Calculated properties

crystal  symmetry  system  functional  remark  result
sodium-doped ZnSe (F-43m) with a dopant concentration of 3.4×10²⁰ atoms/cm³ (1.56% of the zinc replaced)  -  regularly spaced neutral dopants, constrained to the pristine r2SCAN cell, no SO coupling  LAK on r2SCAN geometries  the same calculation in HSE06 missed its lab check  doping-induced increase in optical bandgap 0.162 eV; hole conductivity effective mass 0.816 m0; intraband plasma frequency 0.762 eV
rutile GeO2  P42/mnm  Co on Ge's site, net spin 1 μB at charge 0 and 0 μB at charge -1  HISS  such barriers missed their lab check, and real ones can be far lower  classical activation energy for hole capture at charge -1, from the CC diagram 0.12 eV; Marcus activation energy for hole capture by the defect in charge state -1 0.11 eV
aqueous equilibrium [Sn(H2O)5]²⁺ + I⁻ ⇌ [SnI(H2O)5]⁺  -  -  r2SCAN-D4/SMD//B3LYP-D4 with no outer waters  the same calculation in ωB97M-V/SMD missed its lab check; the method's mean absolute error on like measurements is 10.1 log units; a structure keeps a stray imaginary mode  log K for binding at 25 °C 4.5
the gas-phase dissociative electron attachment e⁻ + TeCl(OSiMe3) → Te(OSiMe3)⁻ + Cl  -  -  r2SCAN-D4//ωB97X-D3(BJ)  not checked against measurements  thermodynamic energy threshold E_thr at 0 K 0.80 eV
clean W(110)  -  ordered monolayer of the thiol C18H38S (R-SH → RS* + ½ H2, R = octadecyl), areal density 4.72 nm⁻², 1-molecule supercell  rev-vdW-DF2  not checked against measurements  monolayer formation energy per molecule from the uncoated substrate and the vapor (negative values favorable) -3.86 eV; grafting energy per unit area from the vapour onto the ungrafted surface (negative = favourable) -18.2 eV/nm²; work function of the bare surface 5.06 eV
H–Ge(100)(2×1) with one Ge–H bond per dimer atom  -  Si atom (in Cl5Si2; bonded to 3 Cl and Si) of the adsorbed product of the step Ge-H* + Si2Cl6 → Ge-Si(SiCl3)Cl2* + HCl (SiCl3 = trichlorosilyl), adsorbed at an areal density of 0.78/nm²  r2SCAN on r2SCAN+rVV10 geometries  the product may have lower forms  ground-state q_Bader(Si) 2.04 e; QTAIM charge of Si in the presence of the core hole, including the hole's charge 1.34 e; Bader electrons gained by the adsorbate upon core-hole creation (overestimates the charge transfer) 0.33
H2O2 coadsorbed with EtCp on Ir(111) (EtCp preadsorbed at 1.9 nm⁻²)  -  slab cell with a surface area of 1.61 nm²  RPBE//rev-vdW-DF2  the same calculation in rev-vdW-DF2 missed its lab check on clean surfaces; the clean surface's cell may differ in width; it binds differently on the clean surface  ΔE_ads relative to the clean surface (positive = weaker adsorption) 0.25 eV
clean Ru(0001)  -  Cl atom (bonded to Hf, and to Ru of the surface; one of 2 alike) of intact adsorbed HfCp2Cl2, adsorbed at an areal density of 0.99/nm²  r2SCAN on r2SCAN+rVV10 geometries  partly dissociated, with a bond stretched by over 18%  ground-state q_Bader(Cl) -0.61 e; QTAIM charge of Cl in the presence of the core hole, including the hole's charge -0.05 e; Bader electrons gained by the adsorbate upon core-hole creation (overestimates the charge transfer) 0.65; range of initial-state Cl 2p3/2 core-level shifts among like atoms (max − min) 0.12 eV
bixbyite indium oxide  -  substitutional Te on the O site, total spin moment of 1 μB in the +5 charge state and 0 μB in the +4 charge state  DD-r2SCAN  one charge is never the lowest (negative U); it has rearranged away from the named sites; an unsure charge correction; such values missed their lab check  full width at half maximum of the emission band at 0 K for electron capture at charge +5 0.46 eV
gaseous GeF(OH)2  -  name: fluorodihydroxogermanium  binary-encounter-Bethe (BEB) theory on Hartree-Fock orbitals with an ωB97M-V threshold  this method missed its lab check  total electron-impact ionization cross section at the peak 6.95 Å²
TaN(100) (cubic, clean, distorted)  -  O atom (bonded to C, and to Ta of the surface; one of 2 alike) of intact adsorbed CO2, adsorbed at an areal density of 0.65/nm²  r2SCAN ΔSCF on r2SCAN+rVV10 geometries  its lab check passed, but had no case like this; the thin slab distorts; the surface is metastable, as it has a lower form; the slab is probably too thin, so it may be 0.4 eV off; a bond of the surface opens  O 1s BE (vs. E_F, one-point calibration to experiment) 531.14 eV
non-crystalline In–Ga–Zn oxide with [In]:[Ga]:[Zn] = 2:3:1  -  Ga atom (bonded to 4 O; 3.47 Å from the defect) at an O vacancy (charge 0; the missing O was bonded to 3 In; nearest metals In at 1.8 Å, In at 2.0 Å, In at 2.5 Å, Zn at 3.4 Å and Ga at 3.5 Å)  r²SCAN  not checked against measurements; a learned potential made the glass; with the core hole its sign may differ  initial-state Ga 1s core-level binding energy shift relative to the Ga average in the defect-free film -0.04 eV; initial-state chemical shift of the Ga 1s XPS binding energy from the same atom's defect-free value 0.07 eV